First-principles data

When Os₃WZr₃ [No. 148] is calculated with the RPA on formation and cohesion (on r2SCAN's orbitals) (remark: from hcp Zr), the ΔEf^RPA is -0.37 eV/atom.